La8P4S3 (C2/m); r2SCAN+rVV10; second-order elastic constant C46: 0.2 GPa